Computed values

With r²SCAN+rVV10, we obtain for a small hole polaron in C₂₀H₄F₁₀O₆ (No. 14) a polaron binding energy of 0.24 eV, a level position above the VBM of 0.52 eV, a strain energy of the distorted lattice of 0.28 eV and a hopping energy barrier E_hop of 0.24 eV. With r2SCAN, we obtain for a self-trapped electron in InSiO3 (P-31m) (remark: no self-trapped carrier was found) a polaron binding energy of 0.00 eV. With r2SCAN, we obtain for an excess electron self-trapped as a small polaron in Ca₂ThSi₈O₂₀ (No. 97) (remark: no self-trapped carrier was found) a polaron binding energy of 0.00 eV. With r²SCAN+rVV10, we obtain for a small hole polaron in Te₂SO₇ (No. 31) a polaron binding energy of 0.50 eV, a level position above the VBM of 1.96 eV and a strain energy of the distorted lattice of 1.46 eV. With r²SCAN+rVV10, we obtain for a self-trapped electron in chalcopyrite AgGaSe2 (I-42d) (remark: no self-trapped carrier was found) a polaron binding energy of 0.00 eV. With r²SCAN+rVV10, we obtain for an excess electron self-trapped as a small polaron in CuHgSeBr (No. 51) (remark: no self-trapped carrier was found) a polaron binding energy of 0.00 eV. With r2SCAN, we obtain for a self-trapped hole in LaSi2P6 (Cmc21) (remark: no self-trapped carrier was found) a polaron binding energy of 0.00 eV. With r2SCAN, we obtain for an excess electron self-trapped as a small polaron in Sm(IO₃)₃ (No. 14) a polaron binding energy of 1.34 eV, a trap level below the conduction band edge of 3.32 eV, a strain energy of the distorted lattice of 1.98 eV and a hopping energy barrier E_hop of 0.81 eV. With r2SCAN, we obtain for a small hole polaron in MgNH (No. 175) a polaron binding energy of 0.41 eV, a level position above the VBM of 1.30 eV, a strain energy of the distorted lattice of 0.89 eV and a hopping energy barrier E_hop of 0.08 eV. Calculations on a self-trapped hole in Ba2CaTe3 (P-3m1) with r²SCAN+rVV10 (remark: no self-trapped carrier was found) yield a polaron binding energy of 0.00 eV. Calculations on a self-trapped electron in rock-salt BaO (Fm-3m) with r2SCAN (remark: no self-trapped carrier was found) yield a polaron binding energy of 0.00 eV. With r2SCAN, we obtain for an excess electron self-trapped as a small polaron in Ba₂Si₅N₈ (No. 31) (remark: no self-trapped carrier was found) a polaron binding energy of 0.00 eV. Calculations on an excess electron self-trapped as a small polaron in ZnInAlO₄ (No. 63) with r2SCAN (remark: no self-trapped carrier was found) yield a polaron binding energy of 0.00 eV. Calculations on a small hole polaron in CsSeCN (No. 62) with r²SCAN+rVV10 yield a polaron binding energy of 0.38 eV, a level position above the VBM of 1.09 eV, a strain energy of the distorted lattice of 0.71 eV and a hopping energy barrier E_hop of 0.04 eV. Calculations on a self-trapped electron in TlSbP2S6 (P21) with r²SCAN+rVV10 yield a polaron binding energy of 0.40 eV, a trap level below the conduction band edge of 1.17 eV, a strain energy of the distorted lattice of 0.77 eV and a hopping energy barrier E_hop of 0.19 eV. With r²SCAN+rVV10, we obtain for an excess electron self-trapped as a small polaron in Cu₂HgSiTe₂Se₂ (No. 5) (remark: no self-trapped carrier was found) a polaron binding energy of 0.00 eV. Calculations on a small hole polaron in Zr₂ON₂ (No. 1) with r2SCAN (remark: no self-trapped carrier was found) yield a polaron binding energy of 0.00 eV. Calculations on an excess electron self-trapped as a small polaron in MgCdGe₂As₄ (No. 82) with r²SCAN+rVV10 (remark: no self-trapped carrier was found) yield a polaron binding energy of 0.00 eV. Calculations on a small hole polaron in Li₈Nb₂O₉ (No. 2) with r2SCAN yield a polaron binding energy of 0.84 eV, a level position above the VBM of 2.40 eV and a strain energy of the distorted lattice of 1.56 eV. Calculations on a self-trapped electron in Ag2BeSnS4 (I-4) with r2SCAN (remark: no self-trapped carrier was found) yield a polaron binding energy of 0.00 eV. Calculations on an excess electron self-trapped as a small polaron in chalcopyrite MgSnAs₂ (No. 122) with r²SCAN+rVV10 (remark: no self-trapped carrier was found) yield a polaron binding energy of 0.00 eV. Calculations on an excess electron self-trapped as a small polaron in LaSb₃Te₆ (No. 11) with r²SCAN+rVV10 (remark: no self-trapped carrier was found) yield a polaron binding energy of 0.00 eV. Calculations on a self-trapped electron in Mg2TeSe (Cm) with r²SCAN+rVV10 (remark: no self-trapped carrier was found) yield a polaron binding energy of 0.00 eV. Calculations on an excess electron self-trapped as a small polaron in ordered Cd₀.₂Zn₀.₈S (No. 156) with r2SCAN (remark: no self-trapped carrier was found) yield a polaron binding energy of 0.00 eV. Calculations on a small hole polaron in CsNO₂ (No. 152) with r2SCAN yield a polaron binding energy of 1.28 eV, a level position above the VBM of 2.83 eV, a strain energy of the distorted lattice of 1.55 eV and a hopping energy barrier E_hop of 0.40 eV. With r2SCAN, we obtain for a small hole polaron in SrTaF₇ (No. 11) a polaron binding energy of 1.61 eV, a level position above the VBM of 4.19 eV and a strain energy of the distorted lattice of 2.58 eV. Calculations on a self-trapped electron in BaCu2O2 (I41/amd) with r2SCAN (remark: no self-trapped carrier was found) yield a polaron binding energy of 0.00 eV. With r²SCAN+rVV10, we obtain for a small hole polaron in Ba₃Sr₃Sb₂N₂ (No. 194) (remark: no self-trapped carrier was found) a polaron binding energy of 0.00 eV. With r2SCAN, we obtain for a small hole polaron in Cu₆Zn₃Sn₃Se₄S₈ (No. 8) (remark: no self-trapped carrier was found) a polaron binding energy of 0.00 eV. With r2SCAN, we obtain for a self-trapped electron in CdZn4Se5 (R3m) (remark: no self-trapped carrier was found) a polaron binding energy of 0.00 eV. With r2SCAN, we obtain for a small hole polaron in ScNbO₄ (No. 30) a polaron binding energy of 0.66 eV, a level position above the VBM of 1.80 eV, a strain energy of the distorted lattice of 1.14 eV and a hopping energy barrier E_hop of 0.21 eV. With r2SCAN, we obtain for a small hole polaron in Ca₂PtSnO₆ (No. 14) a polaron binding energy of 0.11 eV, a level position above the VBM of 0.45 eV and a strain energy of the distorted lattice of 0.34 eV.